## monoclinic TiS3(001)/cubic HfO2(110) interface
r2SCAN+rVV10 with HSE06 band edges results
valence offset (film less substrate): 0.02 eV
conduction offset (film less substrate): -4.33 eV

## tetragonal AlInP2(112) [zincblende (110)]/tetragonal Si3Ge(112) [diamond structure (110)] interface
r2SCAN+rVV10 with HSE06 band edges results
remark: not checked against measurements
valence offset (film less substrate): -0.79 eV
conduction offset (film less substrate): 0.57 eV

## SiO2(100) [P41212]/cubic GaAs(110) interface
r2SCAN+rVV10 with HSE06 band edges results
valence offset (film less substrate): -3.47 eV
conduction offset (film less substrate): 2.78 eV

## Pnma LaRhO3(110) on I41/amd BaCu2O2(100)
r2SCAN+rVV10 with HSE06 band edges results
valence offset (film less substrate): 0.04 eV
conduction offset (film less substrate): -0.40 eV

## F-43m GaP(110) on F-43m ZnSe(110)
r2SCAN+rVV10 results
valence offset (film less substrate): 0.29 eV

## monoclinic Al2O3(100)/chalcopyrite CuAlTe2(103) interface
r2SCAN+rVV10 with HSE06 band edges results
valence offset (film less substrate): -3.27 eV
conduction offset (film less substrate): 1.26 eV

## cubic LiCl(100)/cubic Ge(100) interface
r2SCAN+rVV10 with HSE06 band edges results
valence offset (film less substrate): -3.58 eV
conduction offset (film less substrate): 3.64 eV

## SiO2(100) [P41212]/tetragonal CdSnP2(110) interface
r2SCAN+rVV10 with HSE06 band edges results
valence offset (film less substrate): -2.93 eV
conduction offset (film less substrate): 3.42 eV

## tetragonal InGaSb2(100) [zincblende (110)]/hexagonal BeO(10-10) interface
r2SCAN+rVV10 with HSE06 band edges results
valence offset (film less substrate): 4.35 eV
conduction offset (film less substrate): -5.14 eV

## P42/nmc ZrO2(101) on Pmn21 Cu3AsS4(010)
r2SCAN+rVV10 with HSE06 band edges results
valence offset (film less substrate): -3.07 eV
conduction offset (film less substrate): 1.65 eV

## P-4m2 HgCdTe2(100) [zincblende (110)] on Pnma Mg2SiO4(010)
r2SCAN+rVV10 with HSE06 band edges results
valence offset (film less substrate): 2.59 eV
conduction offset (film less substrate): -3.76 eV

## trigonal MgBe2N2(0001)/antifluorite Li2O(111) interface
r2SCAN+rVV10 with HSE06 band edges results
valence offset (film less substrate): 0.56 eV
conduction offset (film less substrate): -0.68 eV

## C2/c GdNbO4(110) on Pmc21 AlGaN2(010) [wurtzite (10-10)]
r2SCAN+rVV10 with HSE06 band edges results
remark: 4f levels left out
valence offset (film less substrate): -1.34 eV
conduction offset (film less substrate): -0.55 eV

## tetragonal LaCuOS(101)/trigonal Te(10-10) interface
r2SCAN+rVV10 with HSE06 band edges results
valence offset (film less substrate): -0.01 eV
conduction offset (film less substrate): 2.43 eV

## monoclinic Ta2O5(110)/orthorhombic Na2S5(001) interface
r2SCAN+rVV10 with HSE06 band edges results
valence offset (film less substrate): -1.63 eV
conduction offset (film less substrate): 0.28 eV

## cubic Y3Al5O12(110)/rhombohedral GeTe(11-20) interface
r2SCAN+rVV10 with HSE06 band edges results
valence offset (film less substrate): -3.88 eV
conduction offset (film less substrate): 1.67 eV

## cubic AlAs(110)/orthorhombic SrHfO3(001) interface
r2SCAN+rVV10 with HSE06 band edges results
valence offset (film less substrate): 3.42 eV
conduction offset (film less substrate): -0.34 eV

## orthorhombic InVO4(010)/hexagonal WSe2(0001) interface
r2SCAN+rVV10 with HSE06 band edges results
valence offset (film less substrate): -4.19 eV
conduction offset (film less substrate): -0.96 eV

## monoclinic ScAl3N4(010) [wurtzite (11-20)]/hexagonal AgCoO2(0001) interface
r2SCAN+rVV10 with HSE06 band edges results
valence offset (film less substrate): -1.56 eV
conduction offset (film less substrate): 0.68 eV

## R-3 CaSnF6(01-12) on I-42d CuBSe2(103)
r2SCAN+rVV10 with HSE06 band edges results
valence offset (film less substrate): -5.23 eV
conduction offset (film less substrate): 0.40 eV

## cubic MgSe(100)/orthorhombic BaTiO3(100) interface
r2SCAN+rVV10 with HSE06 band edges results
valence offset (film less substrate): 1.65 eV
conduction offset (film less substrate): 0.67 eV

## tetragonal ZnSiAs2(110)/tetragonal CuGaSe2(110) interface
r2SCAN+rVV10 with dielectric-dependent hybrid r2SCAN band edges results
remark: not checked against measurements
valence offset (film less substrate): 0.13 eV
conduction offset (film less substrate): 0.58 eV

## Fm-3m MgSe(100) on Pnma Ba3GeO(010)
r2SCAN+rVV10 with HSE06 band edges results
valence offset (film less substrate): -2.27 eV
conduction offset (film less substrate): -0.31 eV

## P-4m2 AlInAs2(112) [zincblende (110)] on F-43m InAs(110), fit 2
HSE06 results
remark: not checked against measurements
valence offset (film less substrate): -0.24 eV
conduction offset (film less substrate): 0.89 eV